Simulation summary

formula & functional & remark & (+1/0) level relative to the valence band maximum [eV] & (+1/0) level's depth below the conduction band minimum [eV] & vacuum-aligned ε(+1/0) [eV] \\
\hline
Na adatom defect in free-standing monolayer MoSe2 (2H phase) & HSE06 & depends on the cell's size; such values missed their lab check & 1.50 & 0.48 & -4.23 \\